Computed values

With r2SCAN+U, we obtain for Ca₂MnO₄ (Cmce, no. 64) a density of 4.10 g/cm³ and an energy relative to competing phases of -14 meV per atom. Experimentally, Ca2MnO4 (K2NiF4 type, I4/mmm) has a density of 4.067 g/cm³ (powder, 298 K, from measured lattice constants, X-ray density).
Calculations on Ge₃As₂ (P-3m1, no. 164) with r2SCAN meta-GGA yield a density of 4.94 g/cm³, an energy relative to competing phases of 37 meV per atom and a cohesive energy per atom of 3.49 eV atom⁻¹.
Calculations on Sc₇Cl₁₀ (Cm, no. 8) with r2SCAN meta-GGA yield a density of 2.64 g/cm³, a cohesive energy per atom of 4.39 eV atom⁻¹ and an electronic density of states at the Fermi level N(E_F) of 0.22 per eV per atom.
With r2SCAN meta-GGA, we obtain for LiTaS₃ (Pnma, no. 62) (ISPIN = 1) a density of 4.60 g/cm³ and a cohesive energy per atom of 4.92 eV atom⁻¹.